First-principles data

We ran GGA-PBEsol on ordered Si2Se2.5S0.5 in C2/m and found that its near-Fermi-level density of states (DOS, window half-width ≈ 0.2 eV) is 0.258 states/eV per atom.